First-principles data

Formula, Symmetry, System, Method, Outward displacement from the bulk site (normal to the vicinal surface) [Å], Mean change in its bond lengths from the bulk [%], Centre of its occupied d states (relative to the Fermi level) [eV]
nickel monoaluminide, Pm-3m, "[1-10] step on the (110) surface, unreconstructed single-layer step, vicinal (5 5 -1) surface, terrace width 14.3 Å, most stable edge termination in PBEsol at mid-range chemical potentials, lowest-coordinated atom 7-fold Al, excess of 0.5 Al atoms per period relative to bulk plus terraces, for the 11-fold coordinated Ni atom (cutoff 2.98 Å)", DFT-PBEsol, -0.01, -0.3, -2.16